NaCl-type LiBr: theory against experiment

TO phonon. Calculations give 153 cm⁻¹ with MS2, 141 cm⁻¹ with DFT-PBE, 196 cm⁻¹ with DFT (LDA), 143 cm⁻¹ with DFT-HSE06, 179 cm⁻¹ with DFT-PBEsol, 177 cm⁻¹ with PET-OMAD, harmonic, on a structure that the potential relaxed and DFT didn't, 186 cm⁻¹ with PBE+D3, 172 cm⁻¹ with HSEsol, 158 cm⁻¹ with r2SCAN0, 156 cm⁻¹ with r2SCANh, 113 cm⁻¹ with revPBE, 146 cm⁻¹ with PBE0, 158 cm⁻¹ with DFT-r2SCAN and 189 cm⁻¹ with vdW-DF-cx. Experiment gives 170.9 cm⁻¹ (300 K).

Density. Calculations give 3.5 g/cm³ with r2SCAN+U, 3.5 g/cm³ with DFT-HSE06, 3.5 g/cm³ with DFT-r2SCAN, 3.643 g/cm³ with DFT-PBEsol, 3.59 g/cm³ with r2SCAN+U+rVV10, 3.58 g/cm³ with r2SCAN+rVV10, 3.53 g/cm³ with r2SCAN0 and 3.446 g/cm³ with DFT-PBE. In the lab it is 3.47 g/cm³ (given as specific gravity).

C11. Calculations give 31.3 GPa with BLYP, 49.71 GPa with DFT-r2SCAN, 42.47 GPa with DFT-PBE, 49.2 GPa with optB88-vdW, 48.9 GPa with rVV10, 64.4 GPa with revPBE+D3, 48.6 GPa with r2SCAN0, 44.6 GPa with PBE0, 52.97 GPa with DFT-PBEsol, 50.9 GPa with r2SCAN+D4, 51.07 GPa with SCAN, 62.6 GPa with DFT (LDA), 44 GPa with DFT-HSE06 and 47.4 GPa with r2SCANh. In the lab it is 39.4 GPa (single crystal, 298 K), 39.2 GPa (NaCl type, single crystal, 300 K, adiabatic), 39.37 GPa (NaCl structure, single crystal, 298 K, adiabatic, ultrasonic) and 39.29 GPa (B1, single crystal, 298 K, adiabatic).